First-principles data

formula, space group, system, theory, remark, result
pair of neutral F and Mn atoms in vacuum, -, "lowest electronic state found, unrestricted calculation", scalar-relativistic r²SCAN, -, expectation value of S² (0.125 Å apart) 2.08; expectation value of S² (0.15 Å apart) 2.36; expectation value of S² (0.2 Å apart) 2.01; expectation value of S² (0.25 Å apart) 2.03; expectation value of S² (0.3 Å apart) 2.07; expectation value of S² (0.35 Å apart) 2.10
the gas-phase dissociative ionization e⁻ + CH2I2 → CH2I + I⁺ + 2 e⁻, -, -, B2GP-PLYP-D3(BJ)//ωB97X-D3(BJ), this method's mean absolute error is over its lab check's limit, thermochemical threshold energy at 0 K 12.39 eV
substitutional Mn on the Si site at the Si-terminated CoSi2(111)/β-Si3N4(0001) coincidence interface, -, "solute replacing Si, d = 0.7 Å from the interface plane, solute density 1/0.49 nm⁻², coincidence cell 4:1, twist 0°, ε(Si3N4) = -1.2%, -1.2%", r2SCAN, "not checked against measurements; an idealized interface, with no sites tried inside the Si3N4", segregation energy from a substitutional site in bulk CoSi2 (negative if bound) 0.03 eV
the aqueous cleavage of the Si-O bond of Si(OH)2F-OSi(OH)3 (a cluster model of SiO2) by HF2⁻ with NH4⁺, -, "3 further explicit waters, etchant at 1 mol/L, its parts already together, associative path", ωB97M-V/SMD//B3LYP-D4, this method missed its lab check, "Gibbs energy barrier at 25 °C (largest rise from the reactants or any minimum reached first) 41.6 kJ/mol; log10 of the Eyring rate per bond in s⁻¹ (25 °C, 1 mol/L of preassociated etchant) 5.5"
(110)-oriented silicon with hydrogen surface termination outside the reaction site, -, "band of the Ge-H stretch of GeH bonded to Ge and two Si (one mode per cell) at the reacting site before the step Cl* + H* → HCl(g) (at two bonded surface atoms (Ge-Cl and Ge-H)), slab model with a cell area of 1.3 nm²", r²SCAN+rVV10, -, mean length of the stretching bonds 1.538 Å; Cartesian force constant between the bond's two atoms (along the bond) 15.1 eV/Å²
interstitially incorporated C close to where the SiO2 film meets the 4H-SiC(1-100) substrate, -, "3.9 Å into the 4H-SiC from interface 1, bonded to 1 C + 2 Si at charge +2, bonded to 1 C + 3 Si at charge -2", HSE06, one site in one model; this method missed its lab check, vertical level above valence band of 4H-SiC (charge +2 to +1) 1.42 eV; relaxation energy after the vertical transition (charge +2 to +1) 0.60 eV; vertical level above valence band of 4H-SiC (charge +1 to +2) 0.24 eV; relaxation energy after the vertical transition (charge +1 to +2) 0.58 eV; mass-weighted displacement ΔQ between the charge states (+2/+1) 1.4 amu^½ Å
"initially bare Ru(0001), after adsorbing 5.3 Br per nm²", -, "removal of one surface atom as RuBr3(g), 0.76 nm² cell", r²SCAN+rVV10, not checked against measurements; an upper bound, "removal energy (at the easiest site found, with any ligands taken from the surface) 10.39 eV"
reaction Ti(CH3CH(CH3)OH)(CH3CH(CH3)O)(NH)* → Ti(CH3CH(CH3)O)(NH)* + CH3CH(CH3)OH* on N/Ti-terminated TiN(100), -, -, rev-vdW-DF2, this method missed its lab check, activation barrier from the adsorbed reactant 0.28 eV
aqueous reaction Si(OH)2(OSiH3)(C(CH3)3) + HF → SiF(OH)2(C(CH3)3) + SiH3(OH), -, "1 M undissociated species in pure water, implicit solvent only", LC-ωPBE-D3(BJ)/SMD//B3LYP-D4, checked against only a few measurements; the continuum hydrates HF too weakly, Gibbs energy of reaction at 25 °C -30.1 kJ/mol
Ga vacancy containing extra H near the interface of amorphous Al2O3 on amorphous InGaZnO4, -, at a depth of 2.2 Å in amorphous InGaZnO4 from interface 1, HISS, one site in one model; the passivant doesn't stay bonded at the defect; includes a wider rearrangement of the stack; its depth differs with its charge; the same calculation in HSE06 missed its lab check, transition level above valence band of amorphous InGaZnO4 (+2/0) 2.14 eV
polar orthorhombic ZrO2 (space group Pca2₁), -, "(111)-oriented film, ε = -1% (biaxial), monodomain, x1 along the long cell axis, x3 along P referenced to fluorite", LDA, not checked against measurements, "piezoelectric constant d33,f of a clamped film (along its normal) -2.45 pm/V"
amorphous InGaZnO4 of low density (4.75 g/cm³), -, "O atom (bonded to 2 In and 2 Zn; 2.77 Å from the defect) at an O vacancy holding two H (charge 0; as two H on metals; the missing O was bonded to 2 In, 1 Ga and 1 Zn; nearest metals Zn at 2.0 Å, Ga at 2.4 Å, In at 2.5 Å, In at 2.5 Å and Ga at 3.3 Å)", HSE06 on r²SCAN geometries, such values missed their lab check; a learned potential made the glass, quadrupole coupling C_Q of ¹⁷O -3.16 MHz
amorphous SiO2 with 4.1 OH per nm², -, "(cyclopentadienyl)trimethoxohafnium adsorbed, 1.45 nm² cell, gas at 10 Pa", transition-state theory on HSE06-D3(BJ)//r²SCAN+rVV10, not checked against measurements; one patch of a glass that a learned potential made; the slab has a lower form, "log10 of the equilibrium fractional coverage by the intact molecule, ignoring reactions (250 °C) -3.7"
tetragonal-phase HfO2 with space group P42/nmc, -, "on a (101) polar-phase template at -1% epitaxial strain, each phase in its own minimum-energy orientation", r²SCAN+rVV10, not checked against measurements, mean optical permittivity 4.77
α-arsenic selenide, -, "substitutional H on the Se site, 4e Wyckoff site, 2 As neighbours, mean distance 2.41 Å", r²SCAN+rVV10, -, "distance from the H atom to its nearest neighbour, As (charge +1) 1.54 Å; displacement of the H atom from the lattice site (charge +1) 0.84 Å; distance from the H atom to its nearest neighbour, As (charge 0) 1.55 Å; displacement of the H atom from the lattice site (charge 0) 0.92 Å; distance from the H atom to its nearest neighbour, As (charge -1) 1.53 Å; displacement of the H atom from the lattice site (charge -1) 1.22 Å"
"single Ta atom on free-standing ML 1H-WSe2 with an in-plane Se divacancy, both vacancies in the top face at adjacent sites", -, -, r²SCAN+rVV10, this method missed its lab check, "binding energy (at its deepest site, against the free atom, positive if bound) 6.95 eV; energy relative to the free atom (at the transition state for passing through) -2.19 eV; energy relative to bulk Ta (at its deepest site) 1.35 eV; energy relative to bulk Ta (at the transition state for passing through) 6.12 eV; energy relative to an adatom on the pristine sheet (at its deepest site) -4.96 eV; energy relative to an adatom on the pristine sheet (at the transition state for passing through) -0.20 eV"
indium phosphide, -, "substitutional Ir on the In site, total magnetic moment 1 μB for q = +1 and 2 μB for q = 0", HSE06, "the spin is unsure; from an extrapolated curve; such barriers missed their lab check, and real ones can be far lower", classical capture barrier from the configuration-coordinate curves (electron capture at charge +1) 0.31 eV; classical capture barrier from the configuration-coordinate curves (hole capture at charge 0) 0.39 eV
amorphous oxide of Ga and Zn in the atomic ratio 1:5, -, "O atom (neighbours Ga at 1.84 Å (which has 3 O), Ga at 1.87 Å (4 O), Zn at 1.97 Å (4 O); 3.18 Å from the defect) at an O vacancy holding one H (charge 0; as H on metal; the missing O was bonded to 1 Ga and 2 Zn; nearest metals Zn at 1.8 Å, Zn at 2.1 Å, Zn at 2.7 Å, Zn at 2.8 Å and Ga at 2.8 Å)", LAK on r²SCAN geometries, a learned potential made the glass; the structure isn't a minimum in HSE06; this form is never the stable one in HSE06, net s spin on the atom (in its PAW sphere) 0.007 electrons; net p spin on the atom (in its PAW sphere) 0.085 electrons
(100)-(2×1) Si0.5Ge0.5 with one H on each dimer atom, -, "etch step (*Ge)(*Si)SiF2 + HF(g) + H2O(g) → (*Si)SiF3 + *GeH + H2O(g) (HF breaking the Si-Ge back bond, with H2O as the proton's relay; once the site has reacted with 1 HF), Si site starting with two Si–F bonds (1.60, 1.60 Å), one Si–Si bond (2.35 Å) and one Si–Ge bond (2.38 Å), 1.22 nm² periodic cell", ωB97M-V//r²SCAN+rVV10, not checked against measurements; one random arrangement of the alloy, "co-adsorption energy of both molecules before reaction (negative if bound) -0.78 eV; reaction energy (from the separated reactants to the separated products) -1.13 eV; reaction energy (from the separated reactants to the adsorbed products, before desorption) -1.18 eV; desorption energy of the gaseous product 0.05 eV"
Al7InN8, Cm, "substitutional Sb on the In site, ordered phase of the alloy", HSE06, -, "distance from the Sb atom to its nearest neighbour, N (charge -1) 2.08 Å; displacement of the Sb atom from the lattice site (charge -1) 0.22 Å"
amorphous In-Ga oxide (In:Ga = 1:5), -, "Ga atom (neighbours O at 1.86, 1.87 and 1.89 Å; H at 1.64 Å; nearest metal Ga at 3.22 Å; 1.64 Å from the defect) at an O vacancy holding two H (charge +2; as one H on metal and a hydroxyl; the missing O was bonded to 1 In and 3 Ga; nearest metals Ga at 1.9 Å, Ga at 2.2 Å, Ga at 2.3 Å, In at 2.5 Å and Ga at 3.6 Å)", HSE06 on r²SCAN geometries, such values missed their lab check; a learned potential made the glass, quadrupole coupling C_Q of ⁷¹Ga -7.2 MHz; field-gradient asymmetry η 0.88
ScAl7N8, Cm, "As on N's site, an ordered alloy, on the 2a site with 4 Al neighbours at a mean 1.94 Å", HSE06, a further charge may be stable; the carriers may be the host's own; a charge may not be stable, highest stable charge 6 e
substoichiometric polar Pca2_1 Hf0.5Zr0.5O2 with uncompensated oxygen vacancies occupying 1.56% of the O sublattice, -, "no applied stress, random alloy modelled by one Hf16Zr16O63 SQS, single-domain, axis convention: 1 the longest axis, 3 parallel to P on the fluorite-referenced branch", PBEsol, not checked against measurements, "piezoelectric constant d33 -3.1 pm/V; piezoelectric constant d31 -2.0 pm/V; piezoelectric constant d32 -2.3 pm/V; piezoelectric constant d15 -2.5 pm/V; piezoelectric constant d24 8.4 pm/V; piezoelectric constant d33,f of a clamped film (along c) -4.49 pm/V"
copper, Fm-3m, "freestanding 0.62-nm-thick (111)-oriented thin film, 3-atomic-layer slab, ordered Cl adsorption on the top side at a coverage of 9 × 10¹⁴ atoms/cm²", PBEsol on rescaled r²SCAN geometries, -, largest atomic magnetic moment 0.00 μB
surface reaction SiBr3_ads → SiBr2_ads + Br_ads on single-crystal Mo(110), -, -, optB88-vdW//rev-vdW-DF2, not checked against measurements, reaction energy (each species adsorbed separately) -1.82 eV
"Y-doped polar orthorhombic (Pca2_1) HfO2 with Y on 6.25% of cation sites, compensating vacancies on 1.56% and uncompensated vacancies on 3.12% of the O sites", -, "no applied stress, one quasirandom Hf30Y2O61 supercell, single-domain homogeneous reversal, Pbcm-mediated, O crossing from one side of the cation planes to the other", HSE06 on r²SCAN+rVV10 geometries, not checked against measurements; an electronic state is unsure, switching barrier 191.9 meV per formula unit
hydrogen transfer from adsorbed CH3CCH to the N-terminated ε-TaN(10-11) surface to form adsorbed CH2CCH, -, -, harmonic transition-state theory on rev-vdW-DF2, this method missed its lab check on barriers, "log10 of the forward rate constant in s⁻¹ (200 °C) 9.1; log10 of the forward rate constant in s⁻¹ (300 °C) 9.8; log10 of the forward rate constant in s⁻¹ (400 °C) 10.3; log10 of the backward rate constant in s⁻¹ (300 °C, per site at unit coverages) 2.3; log10 of the reaction probability per collision from the gas (300 °C) 0.0"
amorphous Al2O3 with 7.2 OH per nm², -, "tricarbonyl(trimethylenemethane)ruthenium adsorbed on a full inhibitor layer of butylphosphonic acid (bound by BuPO3H2 + OH* → PC4H10O3* + H2O; 5.4 per nm²), 1.11 nm² cell", transition-state theory on ωB97M-V//r²SCAN+rVV10, not checked against measurements; one patch of a glass that a learned potential made; the reference layer relaxed to a lower form; the slab has a lower form; with estimated vibrations, log10 of the rate constant of molecular desorption in s⁻¹ (150 °C) 11.5; log10 of the rate constant of molecular desorption in s⁻¹ (250 °C) 12.7
aluminum nitride, -, "substitutional Mg on the Al site, q = -1, defect density 1×10²⁰ cm⁻³, without phonon-carrier scattering", PBEsol (partly with r²SCAN force constants) + T-matrix and Boltzmann transport, the same calculation in r2SCAN missed its lab check on dopants that give free carriers; the defect's scattering is probably a little low, mean phonon-defect scattering rate from the force-constant change alone (2 THz) 0.093 ns⁻¹; mean phonon-defect scattering rate from the force-constant change alone (3 THz) 0.51 ns⁻¹; mean phonon-defect scattering rate from the force-constant change alone (4 THz) 1.9 ns⁻¹; mean phonon-defect scattering rate from the force-constant change alone (6 THz) 32 ns⁻¹; mean phonon-defect scattering rate from the force-constant change alone (8 THz) 39 ns⁻¹; mean phonon-defect scattering rate from the force-constant change alone (12 THz) 30 ns⁻¹
polar orthorhombic (Pca21) HfO2 with Ba on 3.12% of the cation sites and compensating vacancies on 1.56% of the O sites, -, "(001) film at -2% biaxial strain, one quasi-random Hf31BaO63 cell, single domain, axis 1 the long one and 3 along the polarization as counted from fluorite", PBEsol, not checked against measurements, elastic constant C44 92 GPa; elastic constant C55 95 GPa; elastic constant C66 135 GPa
interstitial H near the interface of amorphous Al2O3 on β-Ga2O3(-201), -, "site in a-Al2O3 at 1.1 Å from interface no. 2, bound to 1 O in the +1 state and to 1 Ga in the -1 state", HISS, one site in one model; the same calculation in HSE06 missed its lab check, transition level above valence band of β-Ga2O3 (+1/-1) 4.64 eV
amorphous Ga2O3, -, "O atom (bonded to 3 Ga; 2.41 Å from the defect) at an O vacancy holding two H (charge +2; as one H on metal and a hydroxyl; the missing O was bonded to 4 Ga; nearest metals Ga at 1.8 Å, Ga at 2.1 Å, Ga at 2.2 Å, Ga at 2.4 Å and Ga at 3.3 Å)", r2SCAN, such values missed their lab check; a learned potential made the glass, quadrupole coupling C_Q of ¹⁷O 5.33 MHz; field-gradient asymmetry η 0.65